Calculated properties

The (001) surface of SiSn [Pnnm] (10.6 Å film, hydrogen-capped) was studied in LAK, where its electron affinity (EA) equals 3.2 eV.
The (110) facet of tetragonal tin germanide (SnGe3) [No. 122] (8.3 Å film, hydrogen-capped) was studied in PBEsol, where its electron affinity (EA) equals 3.7 eV.